With DFT-PBE, we obtain for the (111) facet of face-centered cubic palladium (film thickness 13.4 Å) a density of states within about 0.2 eV of the Fermi energy of 2.321 states/eV per atom.
With DFT-r2SCAN, we obtain for a 2D slab of vanadium diselenide (P-3m1) (1L) (remark: not the ground state) a density of states within about 0.2 eV of the Fermi energy of 0.433 states/eV per atom, a spin polarization ratio near the Fermi energy of 33.63 % and a largest local spin magnetic moment μ_spin of 1.071 μ_B.
Calculations on the (111) facet of fcc silver (film thickness 12.0 Å) with DFT-PBE yield a density of states within about 0.2 eV of the Fermi energy of 0.290 states/eV per atom.
Calculations on a 2D slab of titanium tribromide (R-3) (2 ML) with DFT (LDA) yield a density of states within about 0.2 eV of the Fermi energy of 0.747 states/eV per atom, a spin polarization ratio near the Fermi energy of 97.63 % and a largest local spin magnetic moment μ_spin of 0.852 μ_B.
With DFT-PBEsol, we obtain for a (010) film of HfZrSi2 (about 11 Å thick (on the ordered crystal's own axes)) a density of states within about 0.2 eV of the Fermi energy of 0.671 states/eV per atom.
Calculations on the (11-20) surface of TaNbC2 (P-6m2) (5.5 Å film) with DFT (LDA) (remark: doubtful) yield a density of states within about 0.2 eV of the Fermi energy of 0.270 states/eV per atom.
With DFT-PBE, we obtain for the (110) surface of La2CuSi (P4/mmm) (10.3 Å film) a density of states within about 0.2 eV of the Fermi energy of 0.792 states/eV per atom.
Calculations on the (110) surface of AgCuAl2 (P4mm) (9.9 Å film) with DFT-PBEsol yield a density of states within about 0.2 eV of the Fermi energy of 0.439 states/eV per atom.